First-principles data

Task: estimate the DFT (PBE) result for FeGeSi3 (Pnma).
Answer: magnetic moment 0.00 Bohr magnetons per atom

Q: What does DFT (PBE) give for a sheet of Bi2Sb4Se3Te6 (+2% biaxial strain in its plane)?
A: The E_vac − E_CBM is 4.75 eV.